Computed values

When BiSnAu4 [No. 146] (at 8 GPa) is calculated with LAK, the density of states within about 0.2 eV of the Fermi level is 0.292 states/eV per atom.